DFT results

formula	symmetry	system	theory	remark	substitution energy [eV]
barium ytterbium niobate	#225	S_O center, site fraction 1/18	r2SCAN	-	3.76
AlTa4Si	#97	W_Ta center, site fraction 1/16	r2SCAN	-	0.68
GaCa3N	#221	P_N center, site fraction 1/7	HSE06	doubtful: it includes the strain energy of another functional's geometry	0.16
Ti3AuC	Pm-3m	B substituting for C, 1 in 8	r2SCAN	-	1.55
Sn3PO4F3	#146	Si_P center, site fraction 1/4	HSE06	-	1.40
SiSe2	P21/c	Ru substituting for Si (site 2 of 2), 1 in 8	LDA	doubtful: it includes the strain energy of another functional's geometry	1.98
Ge2SSe	P3m1	Bi substituting for Se, 1 in 9	HSE06	doubtful: it includes the strain energy of another functional's geometry	1.43
LiK2Sb	#63	Na_Li center, site fraction 1/8	LDA	doubtful: it includes the strain energy of another functional's geometry	0.40